We ran PBEsol on Ag replacing Zn (Ag_Zn) in cubic ordered Cd0.75Zn0.25Se (P-43m) (on 1 of 4 sublattice sites) and found that its substitution energy is 1.8 eV.